Simulation summary

Crystal	Symmetry	Functional	Electronic DOS in a window of about ±0.4 eV centered on the Fermi energy [states/eV per atom]
La2Cu2O5	#55	DFT-HSE06	0.191